Calculated properties

1. c-diindium trioxide, titanium–zinc complex (TiIn–ZnIn), charge +1, spin 1/2, on the In site with 6 O at a mean 2.19 Å and the In site with 6 O at a mean 2.19 Å, about C1 symmetry, nucleus: O with 3 In at 2.16 to 2.26 Å, with the most spin: r2SCAN on HSE06 geometries (remark: a lower, rearranged state exists; in a test radical the isotropic part was over 25% off the all-electron value) isotropic hyperfine parameter a for ¹⁷O -87.0 MHz, A_dip(¹⁷O) (A∥ = A_iso + 2A_dip) -107 MHz
2. N/NiAl(110) with Al/Ni termination, N present as an atomic layer, nitrogen coverage 5.7 nm⁻²: rev-vdW-DF2 (remark: this method missed its lab check on pure metals) average N adsorption energy referenced to gaseous NH3 less 3/2 H2, negative if exothermic 0.66 eV
3. (100)-oriented silicon with 13.5 × 10¹⁴ fluorine atoms/cm² added to its bare p(2×2) asymmetric-dimer surface, one impact of a neutral 15 eV Ar atom, incidence angle 0° from the normal, aiming point displaced 0.1 Å from the centre of the widest gap between the outermost atoms, closest approach of the incident line 1.44 Å to F 0.5 Å down and 0.89 Å to Si 3.5 Å down from the top, substrate temperature 0 K, depths taken below the uppermost host atom, with negative values above it: r2SCAN molecular dynamics (remark: one trajectory, not a mean) projectile's kinetic energy 51.2 fs into the simulation 8.75 eV, projectile's kinetic energy 62.1 fs into the simulation 4.78 eV, projectile's kinetic energy 67.8 fs into the simulation 2.56 eV, projectile's kinetic energy 94.8 fs into the simulation 0.33 eV, projectile's kinetic energy 184.8 fs into the simulation 1.49 eV, projectile's kinetic energy 247.8 fs into the simulation 2.22 eV
4. GaN (gallium mononitride), cadmium–vacancy complex (CdGa–VGa), net spin moment: 1 μB for charge +1, 0 μB for charge 0: HSE06 (remark: the same atoms are lower as another defect; such values missed their lab check) luminescence band width at 0 K for capture of an electron by the defect with charge +1 0.42 eV, PL band width W(0 K) for hole capture by the 0 state 0.32 eV
5. intermediate in the aqueous cleavage of the Si-C bond of SiF3-CH2SiH3 (a cluster model of SiC or SiCO) by water (helped by NH3), 3 further explicit waters, etchant at 1 mol/L, associative path; at this point: adduct: B3LYP-D4/C-PCM interatomic distance r(Si-C) for the bond to the departing group 1.865 Å, Si-O bond length (entering group) 1.684 Å, ∠(new ligand–central atom–leaving group) 123 deg
6. a-InGaZnO (In:Ga:Zn = 2:1:1), In atom (bonded to 6 O at 2.08 to 2.33 Å), pristine structure from quench run 8: LAK on r2SCAN geometries (remark: such values missed their lab check, which had only other elements; a learned potential made the glass; the sign means little, as η is near 1) ¹¹⁵In C_Q -162 MHz
7. clean α-Al2O3(1-102) surface, ordered monolayer of the phosphonic acid C4H11O3P (R-PO(OH)2 → RPO3H* + H*, R = butyl, H* on a surface anion): optB88-vdW on rev-vdW-DF2 geometries (remark: not checked against measurements; a small difference, which magnifies errors; at one density or more, protons moved, so the layer isn't quite the equation's product) grafting energy per additional molecule between grafting densities of 2.74 and 4.11 nm⁻² (negative = favourable) -4.4 eV
8. a-InGaZnO (In:Ga:Zn = 3:1:1), O atom (neighbours Ga at 1.83 Å (which has 4 O), Zn at 1.93 Å (4 O), In at 2.16 Å (5 O)), undefected host, quenched structure no. 6, broadening width 1 eV, energies corrected to reproduce the experimental peak in ZnO: LAK with a full core hole on r2SCAN geometries (remark: not checked against measurements; a learned potential made the glass) O K-edge absorption cross section at the 1st of 2 peaks 0.91 Mb, absolute height of the 2nd of 2 peaks in the oxygen K-edge absorption spectrum 0.89 Mb
9. Ga7AlAs8 [F-43m], carbon incorporated on the aluminum sublattice (CAl), ordered alloy: HSE06 (remark: a charge may not be stable; this method missed its lab check on levels) ZPL for capture of a valence-band hole (initial charge state 0) 1.18 eV, relaxation energy for hole capture in charge state 0 0.12 eV, average phonon energy ⟨ħω⟩ for hole trapping at a defect of charge 0 28 meV, lower bound on the electron–phonon coupling strength (Huang–Rhys S) for hole capture at defect charge 0 4.1, classical activation barrier to radiationless hole capture at a centre of charge 0 2.41 eV, luminescence band maximum for radiative capture of a hole by the defect with charge 0 1.06 eV
10. β-Si3N4(0001) with 6.0 NH2/nm² and 6.0 NH/nm², band of the N-H stretch of hydrogen-bonded NH2 bonded to Hf and Si (the lower in wavenumber of 2 such; one mode per cell) at the reacting site after the step N-HfCl(NH2)2* + NH3 → N-Hf(NH2)3* + HCl (earlier: HfCl4 binds at N-H and loses Cl as HCl, then NH3 replaces the grafted group's Cl with NH2, releasing HCl (twice)), cell area 1.5 nm²: r2SCAN+rVV10 (remark: such values missed their lab check in r2SCAN+rVV10; the product may have lower forms; rough for a hydrogen-bonded group) anharmonic vibrational frequency in the Morse approximation 3080 cm^-1
11. monoclinic ZrO2 [P21/c], Pd on Zr's site, charge +2, spin 1, about C1 symmetry, nucleus: O with 4 Zr at 2.16 to 2.33 Å, 3.99 Å from the atom with the most spin: PBEsol on HSE06 geometries (remark: a lower, rearranged state exists) isotropic hyperfine parameter a for ¹⁷O -2.25 MHz, A_dip(¹⁷O) (A∥ = A_iso + 2A_dip) -2.85 MHz, ¹⁷O quadrupolar coupling constant C_Q -0.76 MHz, atomic spin population (Voronoi partitioning) 0.034 electrons
12. (0001) face of alpha-quartz SiO2 bearing 9.7 geminal silanols per square nanometer, etch step (*O)SiF3 + SF4(g) → *OSF3 + SiF4(g) (SF4 breaking the last Si-O back bond; once the site has reacted with 1 HF), 1.44 nm² surface cell: HSE06-D3(BJ)//r2SCAN+rVV10 (remark: r2SCAN+rVV10 missed its lab check on barriers; the saddle may be that of another motion) reaction barrier measured from the adsorbed initial state 1.67 eV, transition-state energy minus the sum of the isolated reactant energies 1.43 eV, reverse barrier height (from an intermediate state) 1.11 eV, effective activation energy E_a,eff (largest rise from any state to any subsequent state, desorption included) 1.67 eV
13. a-Ga-Zn-O (cation ratio Ga:Zn = 1:1), Ga atom (bonded to 4 O at 1.84 to 1.87 Å) (the higher in coupling of 2 such), pristine structure from quench run 6: LAK on r2SCAN geometries (remark: such values missed their lab check; a learned potential made the glass) ⁷¹Ga NMR quadrupolar coupling parameter C_Q -4.3 MHz
14. HfZrO4 (hafnium zirconate) [Pc], lanthanum–magnesium complex (LaHf–MgHf), polar orthorhombic phase, Hf and Zr in alternate (001) planes, charge 0, spin 1/2, about C1 symmetry, nucleus: Hf with 8 O at 2.04 to 2.58 Å, 2.58 Å from the atom with the most spin: HSE06 (remark: a lower, rearranged state exists; the isotropic part lacks core polarization) isotropic component of the ¹⁷⁷Hf hyperfine tensor -11.1 MHz, dipolar ¹⁷⁷Hf hyperfine coupling constant T (A∥ = a_iso + 2T) -0.49 MHz
15. reaction Ir(C2H4)2(acac)* → Ir(C2H4)(acac)* + C2H4* on Ir(211) precovered with 7.7 NH per nm², 1.82 nm² cell, acac: acetylacetonate: harmonic transition-state theory on optB88-vdW//rev-vdW-DF2 (remark: the same calculation in rev-vdW-DF2 missed its lab check on clean surfaces' barriers; the barrier may be far too high, as the path may not begin at the reactant's lowest pose; may be too fast, as any rise to the separated fragments isn't counted) lg(k_fwd/s⁻¹) at 200 °C 7.1, lg(k_fwd/s⁻¹) at 300 °C 8.3, lg(k_fwd/s⁻¹) at 400 °C 9.1
16. GaP (gallium monophosphide), sulfur–vacancy complex (SP–VGa), charge -1, spin 1/2, about Cs symmetry, nucleus: P with 4 Ga at 2.36 to 2.38 Å, 3.95 Å from the atom with the most spin, mean of 2 alike: DD-PBE0 on HSE06 geometries atomic spin population (Voronoi partitioning) 0.024 electrons